DFT results

With PBE, we obtain for the (101) surface of tetragonal InTe (I4/mcm) (11.0 Å film) a surface energy of 0.3 J/m².